Computed values

[mBEEF] (10-11)-oriented rhombohedral platinum nickel silicide Pt2NiSi4 surface (space group R-3m), slab thickness = 9.7 Å (remark: doubtful: it includes the strain energy of another functional's geometry): specific surface energy = 1.11 J/m²
[PET-OMAD-S (machine-learned potential)] (110)-oriented monoclinic intermetallic YAu4 surface (space group C2/m), slab thickness = 10.6 Å: specific surface energy = 1.33 J/m²
[LDA] (110)-oriented monoclinic Ti8C3N2 surface (space group C2/m), slab thickness = 15.4 Å (remark: doubtful: it includes the strain energy of another functional's geometry): specific surface energy = 2.79 J/m²
[WC] (10-10)-oriented trigonal calcium tin telluride CaSn2Te3 surface (space group P-3m1), slab thickness = 11.6 Å (remark: doubtful: it includes the strain energy of another functional's geometry): specific surface energy = 0.51 J/m²
[HSE06] BaIrCu (space group C2/m), (100) surface, 10.6 Å film (remark: doubtful: it includes the strain energy of another functional's geometry): specific surface energy = 0.52 J/m²
[rev-vdW-DF2] (100)-oriented tetragonal calcium copper platinum germanide CaCuPtGe2 surface (space group I-4m2), slab thickness = 6.3 Å (remark: doubtful: it includes the strain energy of another functional's geometry): specific surface energy = 1.11 J/m²
[MACE-MPA-0 (machine-learned potential)] CdGeO3 (space group C2/c), (001) surface, 5.3 Å film: specific surface energy = 0.71 J/m²
[PBEsol] (10-10)-oriented hexagonal yttrium niobium boride YNb2B6 surface (space group P6/mmm), slab thickness = 4.7 Å: specific surface energy = 4.08 J/m²
[MACE-MPA-0+D3(BJ) (machine-learned potential)] MgCd2HgTe4 (space group P3m1), (11-20) surface, 6.9 Å film: specific surface energy = 0.33 J/m²
[SOGGA] (001)-oriented orthorhombic lanthanum nickel tin silicide LaNiSnSi surface (space group Cmcm), slab thickness = 8.6 Å (remark: doubtful: it includes the strain energy of another functional's geometry): specific surface energy = 1.27 J/m²
[OFR2] (110)-oriented cubic intermetallic HfAu2Zn surface (space group Fm-3m), slab thickness = 9.2 Å (remark: doubtful: it includes the strain energy of another functional's geometry): specific surface energy = 1.45 J/m²
[PBEsol] (100)-oriented marcasite FeS2 surface (space group Pnnm), slab thickness = 6.6 Å: specific surface energy = 2.17 J/m²